When gaseous ZnEt(OMe) (name: ethyl(methoxo)zinc) is calculated with G0W0@ωB97X-D3(BJ)//ωB97X-D3(BJ) (remark: not checked against measurements), the binding energy of occupied level 14 counted down from the HOMO, degenerate levels counted once is 21.6 eV, the binding energy of occupied level 15 counted down from the HOMO, degenerate levels counted once is 24.0 eV and the binding energy of occupied level 16 counted down from the HOMO, degenerate levels counted once is 29.5 eV.

We ran G0W0@ωB97X-D3(BJ)//ωB97X-D3(BJ) on gaseous TeH(NiPr2) (name: (diisopropylamido)hydridotellurium) (remark: not checked against measurements) and found that its binding energy of occupied level 14 counted down from the HOMO, degenerate levels counted once is 15.8 eV, its binding energy of occupied level 15 counted down from the HOMO, degenerate levels counted once is 16.3 eV, its binding energy of occupied level 16 counted down from the HOMO, degenerate levels counted once is 17.7 eV, its binding energy of occupied level 17 counted down from the HOMO, degenerate levels counted once is 19.3 eV, its binding energy of occupied level 18 counted down from the HOMO, degenerate levels counted once is 20.3 eV and its binding energy of occupied level 19 counted down from the HOMO, degenerate levels counted once is 22.3 eV.

When gaseous SnF4(thf) (name: tetrafluoro(tetrahydrofuran)tin) is calculated with G0W0@ωB97X-D3(BJ)//ωB97X-D3(BJ) (remark: not checked against measurements), the binding energy of occupied level 14 counted down from the HOMO, degenerate levels counted once is 17.8 eV, the binding energy of occupied level 15 counted down from the HOMO, degenerate levels counted once is 18.4 eV, the binding energy of occupied level 16 counted down from the HOMO, degenerate levels counted once is 19.2 eV, the binding energy of occupied level 17 counted down from the HOMO, degenerate levels counted once is 21.1 eV, the binding energy of occupied level 18 counted down from the HOMO, degenerate levels counted once is 21.2 eV and the binding energy of occupied level 19 counted down from the HOMO, degenerate levels counted once is 25.2 eV.

We ran G0W0@ωB97X-D3(BJ)//ωB97X-D3(BJ) on gaseous AlMe2(CF3) (name: dimethyl(trifluoromethyl)aluminium) (remark: not checked against measurements) and found that its binding energy of occupied level 14 counted down from the HOMO, degenerate levels counted once is 37.3 eV and its binding energy of occupied level 15 counted down from the HOMO, degenerate levels counted once is 39.8 eV.

We ran G0W0@ωB97X-D3(BJ)//ωB97X-D3(BJ) on gaseous TePh2 (name: diphenyltellurium) (remark: not checked against measurements) and found that its binding energy of occupied level 14 counted down from the HOMO, degenerate levels counted once is 15.4 eV, its binding energy of occupied level 15 counted down from the HOMO, degenerate levels counted once is 16.8 eV, its binding energy of occupied level 16 counted down from the HOMO, degenerate levels counted once is 17.2 eV, its binding energy of occupied level 17 counted down from the HOMO, degenerate levels counted once is 18.4 eV, its binding energy of occupied level 18 counted down from the HOMO, degenerate levels counted once is 19.6 eV and its binding energy of occupied level 19 counted down from the HOMO, degenerate levels counted once is 20.2 eV.

We ran G0W0@ωB97X-D3(BJ)//ωB97X-D3(BJ) on gaseous Te(OH)(OtBu) (name: (tert-butoxo)(hydroxo)tellurium) (remark: not checked against measurements) and found that its binding energy of occupied level 14 counted down from the HOMO, degenerate levels counted once is 18.1 eV, its binding energy of occupied level 15 counted down from the HOMO, degenerate levels counted once is 20.2 eV, its binding energy of occupied level 16 counted down from the HOMO, degenerate levels counted once is 22.5 eV, its binding energy of occupied level 17 counted down from the HOMO, degenerate levels counted once is 25.0 eV and its binding energy of occupied level 18 counted down from the HOMO, degenerate levels counted once is 30.6 eV.

We ran G0W0@ωB97X-D3(BJ)//ωB97X-D3(BJ) on gaseous GaCl2(NEt2) (name: dichloro(diethylamido)gallium) (remark: not checked against measurements) and found that its binding energy of occupied level 14 counted down from the HOMO, degenerate levels counted once is 16.3 eV, its binding energy of occupied level 15 counted down from the HOMO, degenerate levels counted once is 17.1 eV, its binding energy of occupied level 16 counted down from the HOMO, degenerate levels counted once is 19.3 eV, its binding energy of occupied level 17 counted down from the HOMO, degenerate levels counted once is 21.1 eV, its binding energy of occupied level 18 counted down from the HOMO, degenerate levels counted once is 23.1 eV and its binding energy of occupied level 19 counted down from the HOMO, degenerate levels counted once is 24.5 eV.

When gaseous MgCp(iPr) (name: (cyclopentadienyl)(isopropyl)magnesium) is calculated with G0W0@ωB97X-D3(BJ)//ωB97X-D3(BJ) (remark: not checked against measurements), the binding energy of occupied level 14 counted down from the HOMO, degenerate levels counted once is 21.7 eV, the binding energy of occupied level 15 counted down from the HOMO, degenerate levels counted once is 22.5 eV, the binding energy of occupied level 16 counted down from the HOMO, degenerate levels counted once is 23.8 eV and the binding energy of occupied level 17 counted down from the HOMO, degenerate levels counted once is 27.0 eV.

When gaseous BH2(NEt2) (name: (diethylamino)borane) is calculated with G0W0@ωB97X-D3(BJ)//ωB97X-D3(BJ) (remark: not checked against measurements), the binding energy of occupied level 14 counted down from the HOMO, degenerate levels counted once is 21.1 eV, the binding energy of occupied level 15 counted down from the HOMO, degenerate levels counted once is 23.4 eV, the binding energy of occupied level 16 counted down from the HOMO, degenerate levels counted once is 24.6 eV and the binding energy of occupied level 17 counted down from the HOMO, degenerate levels counted once is 28.3 eV.

When gaseous ZnEt2(NMe3) (name: diethyl(trimethylamine)zinc) is calculated with G0W0@ωB97X-D3(BJ)//ωB97X-D3(BJ) (remark: not checked against measurements), the binding energy of occupied level 14 counted down from the HOMO, degenerate levels counted once is 14.6 eV, the binding energy of occupied level 15 counted down from the HOMO, degenerate levels counted once is 14.7 eV, the binding energy of occupied level 16 counted down from the HOMO, degenerate levels counted once is 15.2 eV, the binding energy of occupied level 17 counted down from the HOMO, degenerate levels counted once is 15.3 eV, the binding energy of occupied level 18 counted down from the HOMO, degenerate levels counted once is 16.6 eV and the binding energy of occupied level 19 counted down from the HOMO, degenerate levels counted once is 17.0 eV.